Simulation summary

BaBi2B4O10 in P21/c was studied in r2SCAN+SOC, where its spin splitting ΔEVB equals 0.00 meV, its valence-band spin-splitting constant equals 0.00 eV Å, its CB spin splitting equals 0.00 meV and its linear spin-splitting coefficient of the conduction band equals 0.00 eV Å.